First-principles data

## HfZrO₄ in Pc, No. 7, complex of a titanium atom occupying a hafnium lattice site and an yttrium atom occupying a zirconium lattice site, polar orthorhombic phase, Hf and Zr in alternate (001) planes, charge 0, spin 1/2, about C1 symmetry, nucleus: Zr with 7 O at 1.98 to 2.29 Å, 3.15 Å from the atom with the most spin
PBEsol on HSE06 geometries results
remark: hardly checked against measurements for such a metal; a lower, rearranged state exists; the isotropic part is numerically unsure by about 3 MHz; the isotropic part lacks core polarization
isotropic ⁹¹Zr HFCC: 2.83 MHz

## non-crystalline In–Ga–Zn oxide with [In]:[Ga]:[Zn] = 1:4:1, O atom (bonded to 1 In and 2 Ga; 2.62 Å from the defect) at interstitial H (charge +1; as a hydroxyl; nearest metals Ga at 2.5 Å, Ga at 2.5 Å, Ga at 2.8 Å, Ga at 2.8 Å and In at 3.0 Å)
r2SCAN meta-GGA results
remark: not checked against measurements; a learned potential made the glass; without the cell's charged background, about 0.2 eV higher per unit of positive charge; with the core hole its sign may differ
initial-state O 1s core-level shift (CLS) from the mean O binding energy in the defect-free film: -0.66 eV
initial-state O 1s core-level shift (CLS) from the same atom's binding energy in the pristine structure: 0.04 eV

## (111)-oriented CdF₂ surface, reaction Cd(CO)* + 2 F* → Cd vacancy + CdF2(CO)(g) at a top Cd atom (originally bonded to 7 F), in-plane supercell area: 1.50 nm2
HSE06-D3(BJ)//r2SCAN+rVV10 results
remark: not checked against measurements
energy change on desorption of the etch product: 4.37 eV

## SiHI₂ adsorbed on the ScSi (010) face terminated by scandium and silicon (c axis shortest, b axis longest)
rev-vdW-DF2 results
remark: some starts fell apart, so it may be short-lived
net adsorbate charge (Bader partitioning of the electron density): -1.02 e
adsorbate-induced work function change, one adsorbate per 1.16 nm²: 0.77 eV
top harmonic vibrational frequency of the adsorbed species: 1989 cm^-1

## initially bare Ge(100), with buckled dimers (p(2×2)), then modified (added HF: 3.1 per nm²), recoil ejection of F from the surface, kick along the outward normal to the F atom, which has 1 F-Ge bond to the surface and is outermost, 1.28 nm² cell at 0 K
r2SCAN molecular dynamics results
remark: this method missed its lab check on differences between elements' cohesive energies
min. recoil energy required for ejection: 5.12 eV
minimum recoil energy for ejection over the removal energy at frozen geometry: 1.06

## cubic ScAl in Pm3̄m, No. 221, lithium atom occupying an aluminum lattice site, chemical potentials bounded by the elemental phases or spontaneous vacancy formation, competing compounds not considered
RPBE on r2SCAN geometries results
remark: not checked against measurements
Li impurity formation energy in the Sc-rich limit, referenced to bulk Li: -0.45 eV
Li impurity formation energy in the Al-rich limit, referenced to bulk Li: 0.41 eV

## bond cleavage in HCOOH* yielding CHOH* and O* on the (111) facet of Ir after preadsorption of 1.2 C5H4Et per nm², periodic surface cell of 1.61 square nanometres
harmonic transition-state theory on RPBE//rev-vdW-DF2 results
log10 of the backward rate constant in site⁻¹ s⁻¹ at 300 °C and unit coverages: 6.3

## non-crystalline In–Ga–Zn oxide with [In]:[Ga]:[Zn] = 1:1:4, Ga atom (bonded to 5 O; to 4 O without the defect; 2.71 Å from the defect) at interstitial H (charge +1; as a hydroxyl; nearest metals Zn at 2.3 Å, Ga at 2.6 Å, Ga at 2.7 Å, In at 2.9 Å and Zn at 2.9 Å)
LAK on r2SCAN geometries results
remark: such values missed their lab check; a learned potential made the glass
C_Q(⁷¹Ga): 27.3 MHz

## a single Ir adatom on monolayer WSe2 under 3% of biaxial tension
r2SCAN+rVV10 results
shortest distance to an Se atom at the transition state of the lowest-barrier hop: 2.23 Å
height h at the TS of the most favorable hop, above the top atom of the clean surface: 1.86 Å
net atomic charge from Bader analysis at the saddle of the easiest hop: -0.12 e
magnitude of the adatom's Hirshfeld magnetic moment (spin only) at the easiest hop's transition state: 0.97 μ_B

## Si₃N₄(101̄0) (β), bare then modified, 2 N ⟶ 3 O at 0.8 nm⁻², recoil ejection of O from the surface, 1.32 nm² slab at 0 K, outermost O with 2 bonds to substrate Si, launched at 9.445 eV along the outward normal, single run
r2SCAN molecular dynamics results
force on O at 5.27 fs (positive back toward the surface): 6.75 eV/Å
force on O at 11.93 fs (positive back toward the surface): 6.01 eV/Å
force on O at 21.81 fs (positive back toward the surface): 2.42 eV/Å
force on O at 33.72 fs (positive back toward the surface): 1.03 eV/Å
force on O at 53.19 fs (positive back toward the surface): 0.43 eV/Å
force on O at 75.65 fs (positive back toward the surface): 0.22 eV/Å

## monoclinic ZrO2 in P21/c, Ga on Zr's site next to Ga on Zr's site, charge 0, atom: Ga with 5 O at 1.88 to 2.35 Å, part of the defect
r2SCAN meta-GGA results
ground-state Bader charge of Ga: 1.97 e

## amorphous ternary oxide containing indium and gallium in a mole ratio of 1 to 2, Ga atom (bonded to 4 O; 3.52 Å from the defect) at an O vacancy (charge 0; the missing O was bonded to 2 In and 1 Ga; nearest metals In at 1.6 Å, Ga at 1.8 Å, In at 2.7 Å, Ga at 3.0 Å and Ga at 3.3 Å)
LAK on r2SCAN geometries results
remark: such values missed their lab check; a learned potential made the glass
C_Q(⁷¹Ga): 15.6 MHz

## dissociation of adsorbed (CH₃)₃CNH₂ into adsorbed CH₃C(CH₂)(CH₃)NH₂ and H on Mo(110) with 2.3 preadsorbed Cp ligands per nm², periodic surface cell of 1.75 square nanometres
harmonic transition-state theory on RPBE//rev-vdW-DF2 results
remark: may be too fast, as any rise to the separated fragments isn't counted; the reactant is unbound in this method, so this means little
log10 of the rate constant of the forward reaction in s⁻¹ at 200 °C: 3.0
log10 of the rate constant of the forward reaction in s⁻¹ at 300 °C: 4.6
log10 of the rate constant of the forward reaction in s⁻¹ at 400 °C: 5.8

## beta-Ga2O3 in C2/m, Re on Ga's site, charge +2, spin 1, on the Ga site with 6 O at a mean 2.00 Å, about C1 symmetry, nucleus: Ga with 6 O at 1.90 to 2.18 Å, 3.14 Å from the atom with the most spin
PBEsol on HSE06 geometries results
e²qQ/h for ⁶⁹Ga: 11.8 MHz
atomic spin population (Voronoi partitioning): 0.015 electrons

## Si-I, complex of tin at a substitutional site and the carbon interstitial, charge -1, Cs symmetry, local vibrational mode: the 4th highest of 4 found about its light atoms, mostly of atoms other than the defect's C
r2SCAN meta-GGA results
remark: the defect has a further local mode, which wasn't calculated
mode frequency (harmonic): 528 cm^-1

## CHCCH adsorbed on the Hf/N-terminated HfN(100) surface
RPBE//rev-vdW-DF2 results
remark: the same calculation in rev-vdW-DF2 missed its lab check
formation energy relative to CH₄(g) and H₂(g): 4.52 eV